{"formula": "RuAl (CsCl prototype), Σ5 (310)[001] symmetric tilt GB, Mn on Al site", "case": "substituting on the most open Al site, one solute atom per 0.84 nm²", "xc": "r2SCAN meta-GGA", "remark": "not checked against measurements", "segregation energy from a substitutional site in bulk RuAl (negative if bound) [eV]": -0.17}
{"formula": "SiCl3I(ads) → SiCl3(ads) + I(ads) on Si-terminated CoSi2(111)", "xc": "harmonic transition-state theory on RPBE//rev-vdW-DF2", "remark": "the reactant is unbound in this method, so this means little", "log10 of the forward rate constant in s⁻¹ (200 °C)": 4.8, "log10 of the forward rate constant in s⁻¹ (300 °C)": 6.2, "log10 of the forward rate constant in s⁻¹ (400 °C)": 7.2}
{"formula": "Ir", "sg": "Fm-3m", "case": "Ti-C pair (Ti on Ir's site and interstitial C), 108-site supercell, 4.31 Å apart, sharing 1 host neighbour, C beside 6 Ir", "xc": "PBEsol on rescaled r2SCAN geometries", "remark": "not checked against measurements; the interaction reaches far, so further shells and periodic images may matter", "binding energy (positive if they attract) [eV]": 0.097}
{"formula": "TiO2 (anatase, 8 f.u.) with Gd on 1 of the Ti sites and F on 1 of the O sites", "case": "lowest arrangement found, stress-free, space group Cm, the ideal anatase cell's axes a ≤ b, single domain at 0 K and fixed strain", "xc": "DFT-LDA", "remark": "the same calculation in r2SCAN+rVV10 missed its lab check; a very soft mode makes the permittivity uncertain along one axis; functionals disagree over twofold along one direction; the cell is polar, so this may be a frozen ferroelectric's response", "mean static permittivity": 46.9, "static permittivity along a": 33.7, "static permittivity along b": 83.4, "static permittivity along c": 23.4}